| compound | symmetry | theory | result |
|---|---|---|---|
| K5Sr2P3 | Fmmm | MACE-MPA-0 (machine-learned potential) | shear modulus (Hill average) 12.95 GPa; Young's modulus (Hill average) 32.27 GPa; elastic constant C11 39.77 GPa; elastic constant C12 17.69 GPa; elastic constant C13 11.04 GPa; elastic constant C33 33.44 GPa |
| FeMn₂CSn | P4/mmm, no. 123 | DFT (PBE) | volume 12 Å³/atom |